compound & space group & method & result \\
\hline
RbKAs & Pmma & r2SCAN+rVV10 & minimum As–As interatomic distance 2.42 Å; NN K–As separation 3.36 Å; NN Rb–As separation 3.50 Å \\
Zr$_4$AgAu & P4/mmm & r2SCAN meta-GGA & DOS at E$_F$ with SOC 0.47 per eV per atom \\
CaMoB$_3$ & P2$_1$/m & r2SCAN meta-GGA & atomic volume 11.5 Å³/atom \\
K$_2$NpCl$_6$ & C2/m & r2SCAN+rVV10 & conduction-band effective mass at 8° from the normal to the (001) plane 8.0 m_0; electron effective mass along b 11 m_0; electron effective mass along a direction 8° from [100] 15 m_0 \\